| Crystal | Symmetry | Case | Theory | Remark | Result |
|---|---|---|---|---|---|
| reaction Mo(CH2CHCH2)Cp(CO)2* → Mo(CH2CHCH2)(CO)2* + (Cp)* on Mo(110) precovered with 11.4 H per nm² | - | cell cross-section 1.75 nm^2 | r2SCAN+rVV10//rev-vdW-DF2 | the same calculation in rev-vdW-DF2 missed its lab check on clean surfaces' barriers; an adsorbed state may be short-lived; a lower path may have been missed; only an estimate, as no saddle converged; DFT didn't follow the whole path | activation barrier from the adsorbed reactant 3.74 eV |
| indium zinc oxide (amorphous, 1 In per 1 Zn) | - | O atom (bonded to 3 In; to 4 In without the defect; 3.60 Å from the defect) at interstitial H (charge -1; as a hydroxyl; nearest metals In at 2.7 Å, In at 2.7 Å, In at 2.9 Å, In at 3.1 Å and Zn at 3.1 Å) | r²SCAN | not checked against measurements; a learned potential made the glass; it may ionize in a larger cell; metals trap two of the electrons, and in HSE06 such forms are almost never as stable as charge +1; includes a lasting rearrangement of the glass; without the cell's charged background, about 0.2 eV higher per unit of positive charge; with the core hole its sign may differ | initial-state O 1s binding-energy shift (relative to its element's mean in the defect-free film) -0.03 eV; initial-state O 1s binding-energy shift (relative to the same atom without the defect) -0.14 eV |
| diamond cubic Si | Fd-3m | C on Si's site next to N on Si's site, charge 0, spin 1/2, about C3v symmetry, nucleus: Si with 4 Si at 2.35 to 2.40 Å, 3.74 Å from the atom with the most spin, mean of 6 alike | PBEsol on HSE06 geometries | sensitive to the k-mesh | net spin on the atom (in its Voronoi cell) 0.010 electrons |
| amorphous InGaZnO4 (cooled at 3 K/ps) | - | Ga atom (neighbours O at 1.82, 1.82 and 1.85 Å; nearest metal Ga at 2.90 Å; 2.4 Å from the defect) at an O vacancy holding one H (charge 0; as H on metal; the missing O was bonded to 1 In, 1 Ga and 1 Zn; nearest metals Zn at 1.7 Å, In at 2.0 Å, Ga at 2.4 Å, Ga at 3.4 Å and Ga at 3.6 Å) | LAK on r2SCAN geometries | not checked against measurements; a learned potential made the glass; the isotropic part lacks core polarization; this form is never the stable one in HSE06 | isotropic ⁶⁹Ga hyperfine coupling 740 MHz; principal ⁶⁹Ga hyperfine value (smallest in size) 686 MHz; principal ⁶⁹Ga hyperfine value (middle in size) 693 MHz; principal ⁶⁹Ga hyperfine value (largest in size) 840 MHz |
| regular near-interface Si-Si bond in a nitrided-SiO2/Si(001) stack | - | site bonded to 1 N + 3 Si, 1.2 Å into Si from interface 1 | r²SCAN | one site in one model; shallow levels aren't counted | stable charge across the gap of Si 0.00 e |
| cubic Laves phase Zn2Hf | - | - | optB88-vdW//rev-vdW-DF2 | not checked against measurements | formation energy -0.20 eV/atom |
| fcc Cu Σ19(331)[1-10] STGB containing a solute Ti atom | - | one Cu atom replaced by solute per 1.11 nm² of GB, 3.3 Å from the boundary plane | r²SCAN | this method missed its lab check | segregation energy from a substitutional site in bulk Cu (negative if bound) -0.04 eV |
| TiN(001)–amorphous Al2O3–TiN(001) junction with O added at an areal density of 5.2 nm⁻² | - | added O atom (bonded to 5 Ti at 2.06 to 2.25 Å; in the electrode's outer plane) at O on N's site (in the electrode's outer plane) in a stack | r²SCAN | one small model of the interface; the stack has a lower, rebuilt form | Bader charge of O (ground state) -1.38 e |
| indium gallium oxide (amorphous, 1 In per 5 Ga) | - | O atom (bonded to 3 Ga; 3.62 Å from the defect) at an O vacancy holding one H (charge -1; as H on metal; the missing O was bonded to 3 Ga; nearest metals Ga at 1.9 Å, Ga at 2.0 Å, Ga at 2.6 Å, Ga at 3.2 Å and Ga at 3.4 Å) | LAK on r2SCAN geometries | such values missed their lab check; a learned potential made the glass; metals trap two of the electrons, and in HSE06 such forms are almost never as stable as charge +1 | quadrupole coupling C_Q of ¹⁷O 5.93 MHz |
| amorphous MoO3 with 4.1 × 10¹⁴ OH/cm² (model of Mo native oxide) | - | reaction O-H* + Ru(tmm)(CO)3 → O-Ru(CO)3(tmm·H)* (Ru(tmm)(CO)3 = tricarbonyl(trimethylenemethane)ruthenium) at a full inhibitor layer of acetic acid (bound by AcOH + OH* → C2H3O2* + H2O; 4.1 per nm²), less one molecule per cell,, simulation cell cross-section 1.46 nm² | r2SCAN+rVV10 | not checked against measurements; a structure isn't fully relaxed; from a constrained structure, not a true saddle; one patch of a glass that a learned potential made; the reference layer relaxed to a lower form | transition-state energy (relative to the separated reactants) 0.47 eV; activation barrier (from the adsorbed state) 1.04 eV; shift of the transition-state energy by the inhibitor (inhibited less uninhibited surface, each at its best site) 0.42 eV |
| initially clean Al(110) after adsorption of 6.7 I atoms per nm² | - | removal of one surface atom as AlI(g), 0.90 nm^2 surface supercell | rev-vdW-DF2//r2SCAN+rVV10 | not checked against measurements; an upper bound | removal energy (at the easiest site found, with any ligands taken from the surface) 2.03 eV |
| one O atom on free-standing monolayer h-BN with a single B vacancy | - | - | r2SCAN+rVV10 | r2SCAN+rVV10 missed the one such barrier measured; a lower path may be missing | energy relative to the free atom (at the transition state for passing through) -4.60 eV; energy relative to ½ O2 (at the transition state for passing through) -1.79 eV; energy relative to an adatom on the pristine sheet (at the transition state for passing through) -3.05 eV |
| isolated Mo atom on suspended defect-free single-layer 2H-MoS2, strained 4% biaxially in tension | - | at the first-order saddle point of the penetration path | r2SCAN+rVV10 | - | distance from the sheet's mid-plane 0.39 Å; Bader charge of Mo 1.14 e; Hirshfeld moment of Mo 0.00 μB; net spin moment 0 μB; shortest Mo-S distance 2.38 Å; shortest Mo-Mo distance 2.48 Å |
| gaseous WCpH⁻ | - | doublet, anion of: (cyclopentadienyl)hydridotungsten | ωB97M-V//ωB97X-D3(BJ) | - | electronic energy of the quartet relative to the doublet 0.28 eV |
| wurtzite AlN | - | O–H defect pair (O_N–H_i), charge 0, Cs symmetry, local vibrational mode: the 2nd highest of 3 | RPBE at r2SCAN's lattice | - | harmonic wavenumber 1490 cm-1 |
| CHCHCHC on the mixed aluminum/rhodium-terminated RhAl (110) surface | - | - | rev-vdW-DF2 | - | net Bader charge on the adsorbate -1.22 e; work function change on adsorption (one adsorbate per 1.01 nm²) -0.50 eV; highest harmonic wavenumber of the adsorbate 3047 cm-1 |
| In-P bond breaking by H2O in the water-solvated In(OH)2(H2O)-PH2 cluster model of InP | - | pure-water hydrolysis, 2 explicit water molecules added | DLPNO-CCSD(T)/CBS//B3LYP-D4 plus ωB97M-V/SMD solvation | this method missed its lab check; the change with temperature is unreliable; the metal has fewer neighbors than in many solids, so may react far more easily than its film; the metal may hold too few waters; ωB97M-V's barriers on metals are below measured ones | log10 of the Eyring rate per bond in s⁻¹ (80 °C, in pure water) -3.6; log10 of the Eyring rate per bond in s⁻¹ (160 °C, in pure water) -2.4 |
| amorphous Al2O3 surface with OH at an areal density of 7.2 nm⁻² | - | surface Al atom (bonded to 4 O, and to O of the adsorbate; 1.6 Å below the adsorbate-free surface's top heavy atom) beside intact adsorbed Hf(OMe)4, coverage 0.90 × 10¹⁴ cm⁻² | HSE06 ΔSCF on r2SCAN+rVV10 geometries | its lab check passed, but had no case like this; one small patch, and a learned potential made the glass; the surface is metastable, as it has a lower form; partly dissociated, with a bond stretched by over 18%; a bond of the surface opens | core-level Al 2p3/2 binding-energy shift (relative to the substrate's own line) 0.42 eV |
| SiH3Cl adsorbed on bare Rh(111) | - | coverage 1.01 per nm², reacted: split into SiCl (on Rh) and 3 × H (on Rh), 3 Si-H bonds opened | r2SCAN+rVV10 | - | shortest bond from adsorbate Si to surface Rh 2.27 Å; shortest bond from adsorbate H to surface Rh 1.77 Å |
| Er-doped rutile TiO2 with 1 Er replacing Ti and 1 interstitial H per 8 formula units | - | lowest-energy arrangement identified, unstressed, P1, a ≤ b in the ideal rutile setting, single-domain constant-strain response at 0 K | PBEsol | the same calculation in r2SCAN+rVV10 missed its lab check; the cell is polar, so this may be a frozen ferroelectric's response; undoped rutile TiO2 comes out much too soft | lowest principal static permittivity 30.2; middle principal static permittivity 78.3; highest principal static permittivity 110 |
| O2 adsorbed on bare θ-TaN(0001), ending in Ta | - | coverage 1.12 per nm², reacted: split into 2 × O (on Ta), 1 O-O bond opened | rev-vdW-DF2 | the surface is metastable, as it has a lower form | shortest bond from adsorbate O to surface Ta 2.03 Å |
| amorphous Si3N4 with 4.3 NH2 and 4.3 NH per nm² | - | reaction NH2* + aniline → NHPh* + NH3 (surface group's replacement), slab area 1.16 nm² per cell | r2SCAN+rVV10 | its edge-sharing tetrahedra may be unusually reactive; one patch of a glass that a learned potential made | zero-point correction to the reaction energy (from the separated reactants to the separated products) -0.08 eV |
| Nb(110) with its terrace covered by 7.3 F per nm² | - | etch step *NbOF + *F → NbOF2(g) (the Nb is an adatom, and takes F from the terrace), 1.23 nm^2 surface supercell | transition-state theory on rev-vdW-DF2//r2SCAN+rVV10 | not checked against measurements; the products lie above the transition state | log10 of the rate constant of crossing the barrier in s⁻¹ (25 °C) 0.2; log10 of the rate constant of crossing the barrier in s⁻¹ (250 °C) 5.8; log10 of the rate constant of crossing the barrier in s⁻¹ (600 °C) 8.9 |
| monoclinic Ga2O3 | - | C–C defect pair (CO–CO), charge +2, on the O site with 3 Ga at 1.84 to 1.94 Å, atom: C with 1 C at 1.25 Å and 3 Ga at 2.01 to 2.31 Å, part of the defect | r²SCAN | leaves out electrons in basins with no nucleus | Bader charge of C (ground state) -0.11 e |